First-principles data

Compound & Symmetry & Case & measured & Theory & Remark & Result \\
\hline
strontium zinc tantalate & P$\bar{3}$m1, No. 164 & (10$\bar{1}$0) surface & - & r²SCAN & - & γ$_{surf}$ 1.1 J/m² \\
Bi$_4$SnSi$_5$O$_{18}$ & Pm, No. 6 & - & - & r2SCANh & - & calculated energy band gap 4.6 eV \\
AgCuGa$_2$O$_4$ & P$\bar{6}$m2, No. 187 & (20$\bar{2}$1) surface & - & r²SCAN & may be polar & γ$_{surf}$ 1.1 J/m² \\
Ti$_3$GaH & Pm$\bar{3}$m, No. 221 & (221) surface & - & r²SCAN & - & work function φ 3.9 eV \\
Ni$_5$(SeO$_3$)$_4$Br$_2$ & P$\bar{1}$, No. 2 & - & - & r2SCAN+U & - & maximum on-site magnetic moment 1.69 μB; saturation magnetization 0.00 T; energy of the lowest non-ferromagnetic order relative to the ferromagnetic state -9 meV per magnetic atom \\
La6BiSe3 & P21/m & - & - & r²SCAN & - & density ρ 6.33 g/cc; E$_{hull}$ (compound itself excluded from the hull) 106 meV atom⁻¹; cohesive energy per atom 4.87 eV per atom; DOS at E$_F$ 0.55 per eV per atom \\
TlAg$_3$Ga$_{20}$S$_{32}$ & I$\bar{4}$2m, No. 121 & - & - & HSE06 & - & calculated band gap including spin-orbit coupling 1.86 eV; density ρ 3.81 g/cc; E$_{hull}$ (compound itself excluded from the hull) 29 meV atom⁻¹ \\
CaMg$_{24}$Zn$_7$Te$_{32}$ & P$\bar{4}$3m, No. 215 & - & - & HSEsol & - & enthalpy of formation -0.9 eV per atom \\
V$_3$Si$_2$O$_8$ & Cmce, No. 64 & - & - & HSE06 & - & calculated direct band gap 1.88 eV; density ρ 4.28 g/cc; E$_{hull}$ (compound itself excluded from the hull) 50 meV atom⁻¹ \\
Ho$_6$NiBi$_2$ & P$\bar{6}$2m, No. 189 & - & - & r²SCAN & - & mean atomic volume 27 A^3/atom \\
Ca2CuZn2P3 & P63/mmc & - & - & the study of doping limits (r2SCAN+rVV10, against HSE06's band edges) & - & n-type pinning energy below the CBM 0.44 eV; E$_F$ − E$_V$ at the p-type doping limit -0.65 eV; doping limit (lesser of n-type and p-type) -0.65 eV \\
CaHo$_2$O$_4$ & Fd$\bar{3}$m, No. 227 & - & - & HSE06 & 4f levels left out & calculated direct band gap 5.75 eV \\
NbMo & Cmmm & (110) surface & - & r²SCAN & - & γ$_{surf}$ 3.0 J/m² \\
AgZn$_2$InS$_4$ & I$\bar{4}$2m, No. 121 & - & Ag0.5In0.5ZnS2 (alloy): optical gap = 1.95 eV (solid solution of ZnS and AgInS2) & HSE06 & - & calculated energy band gap 2.2 eV \\
CaCo2Si3 & Cmcm & (100) surface & - & RPBE & - & ΔE_N (RPBE) -1.39 eV \\
BaFeF4 & Cmc21 & - & ordered moment = 4.2 μB (for Fe) & r²SCAN & - & maximum on-site magnetic moment 3.36 μB; saturation magnetization 0.00 T; energy of the lowest non-ferromagnetic order relative to the ferromagnetic state -31 meV per magnetic atom \\
AgCuSiTe$_3$ & P2$_1$/m, No. 11 & - & - & r2SCAN+rVV10 & - & bulk modulus K 56 GPa \\
Zr$_5$TaSi$_4$ & P4/m, No. 83 & O at an interstitial site & - & r²SCAN & - & O binding energy (one added atom) 4.83 eV; partial atomic volume of a single added O atom 2.9 Å³; change in the cell's net magnetic moment due to a single oxygen interstitial 0.00 μB \\
Na$_2$TiTeO$_6$ & R3, No. 146 & - & - & r²SCAN & - & modulus of elasticity in shear 44 GPa; Young's modulus E 112 GPa \\
Nd$_3$SbSe$_2$ & Immm, No. 71 & (103) surface & - & r²SCAN & - & work function φ 3.0 eV \\
Ca$_3$Sn$_2$O$_7$ & Cmc2$_1$, No. 36 & - & - & r²SCAN & - & high-frequency dielectric constant ε$_∞$ (r2SCAN) 3.73 \\
KSn$_3$As$_3$ & Pnma, No. 62 & - & - & an optimally tuned hybrid (PBE-based, with a spin-orbit correction) & - & calculated difference between the minimum direct gap and the fundamental gap with the optimally tuned hybrid functional 0.23 eV \\
Hf2SnN MAX phase & P63/mmc & - & - & r²SCAN & - & mean atomic volume 17 A^3/atom \\
La$_3$In$_2$ & Immm, No. 71 & - & - & r²SCAN & - & density ρ 6.67 g/cc; E$_{hull}$ (compound itself excluded from the hull) 17 meV atom⁻¹; cohesive energy per atom 3.87 eV per atom; DOS at E$_F$ 0.74 per eV per atom \\